formula & space group & system & method & remark & electron effective mass [m_e] \\
\hline
Mg3Te4Zn & P-43m, cubic & ε_biax = +1% in the (111) plane & PBE & - & 0.15 \\
AlB5N6 & R32 & - & GFN1-xTB (tight binding) & - & 1.25 \\
CrMoO6 & Amm2, orthorhombic & +3.6% biaxial strain in (001), no Poisson relaxation & PBEsol & doubtful & 1.17 \\
AlCsO2 & Fd-3m, cubic & - & PBEsol & - & 0.34 \\
In2GaAlO6 & P-6m2 & on the lattice of Sc2GaAlO6 & mBJ & - & 0.36 \\
AsNa3Se4 & P-421c, tetragonal & ε_biax = +2.25% in the (001) plane & PBEsol & - & 0.46 \\
K5LiS6 & Amm2 & - & PBE & doubtful: the result may have an error that comes from the set-up or the analysis & 0.56 \\
Cd3MgO4 & P-43m, cubic & - & vdW-DF2 & - & 0.13 \\
AlBaF2O3P & P-62c, hexagonal & - & PBE+D4 & doubtful & 5.21 \\
O2SSc2 & P63/mmc, hexagonal & under uniaxial strain of +1% in the [1-100] direction & PBEsol & - & 0.79 \\
Al2LuO6Y & P-3m1, trigonal & ε_biax = +1.6% in the (10-10) plane & RPBE & - & 0.39 \\
O6Pb2TiZr & P4mm, tetragonal & - & r²SCAN & doubtful & 0.91 \\
AlGa2O6Sc & Cm, monoclinic & +4.5% biaxial strain in (001), no Poisson relaxation & LDA & - & 0.34 \\
Ni3O6Te & R3, rhombohedral & ε_biax = +1% in the (0001) plane & PBEsol & doubtful: the gap is so narrow that the bands may be inverted & 0.40 \\
Ge5N8Si & I-4, tetragonal & ε_biax = -0.75% in the (001) plane & PBE & - & 0.25 \\
MgO3Zn2 & Imm2, orthorhombic & - & PBE & - & 0.23 \\
GaInN7Sc5 & Cm, monoclinic & - & LDA & - & 0.40 \\
HfO8Ti3 & C2/m, monoclinic & under uniaxial strain of -3% in the [010] direction & PBE & - & 0.76 \\
Cs2N2TeZn3 & P6/mmm, hexagonal & - & AM05 & - & 0.21 \\
AgCu5I6 & Pm, monoclinic & under uniaxial strain of +1.5% in the [010] direction & GFN1-xTB (tight binding) & - & 0.20 \\
GaAl2P3 & P3m1 & -1% biaxial strain in the (11-20) plane & LDA & - & 0.34 \\
Sc5AlN6 & P31m & - & PBE & - & 0.48 \\
AlAsGaSb & R3m, rhombohedral & - & LDA & doubtful & 0.10 \\
Cd2MgTe4Zn & I-4, tetragonal & ε_biax = -0.5% in the (001) plane & PBE & - & 0.09 \\